First-principles data

| compound | space group | system | theory | remark | calculated electronic band gap [eV] | observed |
|---|---|---|---|---|---|---|
| lead difluoride | P4/nmm | - | DFT-LDA | - | 3.86 | PbF2 (CaF2 type, Fm-3m): band gap = 5.0 eV (approximate) |
| Hf5Te6Se2 | C2/m | - | OFR2 | - | 0.00 | - |
| SrYAgSe₃ | Cmcm | +1.5% (100) biaxial strain, out-of-plane dimension fixed | r2SCAN+rVV10 | - | 1.76 | - |
| V2Ti2O7 | Fd-3m | on the lattice of Al2Ti2O7 | N12 | - | 0.00 | - |
| V₂MoS₈ | Cmm2 | - | r2SCAN+D3(BJ) | - | 0.00 | - |
| LuFeSi | Pnma | on the lattice of ScFeSi | GGA-PBEsol | - | 0.00 | - |
| CuCoSnSe₄ | Imma | (001) in-plane biaxial strain of +1% | AM05 | - | 0.00 | - |
| C₄H₆O₂S₂ | P1̄ | 6 GPa | r2SCAN+D3(BJ) | - | 2.56 | - |
| Cd3Zn2STe4 | Cm | at 1 GPa | GLLB-SC | - | 1.46 | - |
| alpha-iron sesquioxide | - | 2.5 GPa | optB88-vdW+SOC | doubtful: the result may owe much to the strain of another method's geometry | 0.00 | Fe2O3 (R-3c) at ambient pressure: band gap = 2.1 eV (300 K) |
| Y₃MoO₆ | R3̄ | +3% (101̄0) biaxial strain, out-of-plane dimension fixed | HSE | doubtful: a missing or small moment may come from starting with too little spin, or none | 1.22 | - |
| carbon bisulfide | P4₂/mnm | 1.5 GPa | r2SCAN0 | - | 4.18 | - |
| Cs₂MoCl₄IBr | I4mm | - | GGA-PBEsol | - | 0.00 | - |
| chalcopyrite-type CuPN₂ | - | - | HSE | - | 3.35 | - |
| KFeO₆Br | P312 | 5 GPa | B1WC | - | 2.34 | - |
| C4H12Br4FeP | F-43m | at 1.5 GPa | evGW0@r2SCAN | - | 5.39 | - |
| Pd₅CdSb | P4/mmm | constrained to the Pd₅InSb lattice | GGA-PBEsol | - | 0.00 | - |
| SiGe | P4₃22 | - | HSE | - | 0.97 | Si0.5Ge0.5 (alloy, amorphous): optical gap = 1.45 eV (film, hydrogenated a-Si,Ge:H, about 50 at.% Ge, glow discharge, Tauc plot) |
| Lu4PdPtN4 | Cmmm | - | HSE | - | 0.00 | - |
| Mn₇Ni | Pmmm | - | r²SCAN | doubtful | 0.00 | - |
| InGa₂Al₃N₆ | P3m1 | (0001) in-plane biaxial strain of -1.5% | MS2 | - | 1.17 | - |
| Ga₃Al₅As₈ | P1 | - | HSE06@PBE | - | 2.06 | - |
| NaKSe | Cmme | constrained to the NaAgSe lattice | GGA-PBEsol | - | 0.00 | - |
| CsMg₃CdBi₃ | Pmm2 | - | r2SCAN+D3(BJ) | - | 0.76 | - |